Computed values

* quartz (SiO2) (space group P3221), nearest-neighbor C_Si–B_Si pair, ground-state structure at each charge state q: DD-r2SCAN (remark: not checked against measurements) V_rel (q = 0) -9.7 Å3
* low-density amorphous structure of InGaZnO4 at 5.53 grams per cubic centimetre, O atom (bonded to 2 In, 1 Ga and 1 Zn; 3.25 Å from the defect) at an O vacancy (charge 0; the missing O was bonded to 2 In and 1 Ga; nearest metals Ga at 1.2 Å, In at 1.8 Å, In at 2.6 Å, Ga at 3.3 Å and Zn at 3.6 Å): r2SCAN meta-GGA (remark: such values missed their lab check; a learned potential made the glass) ¹⁷O C_Q -2.82 MHz, ηQ 0.81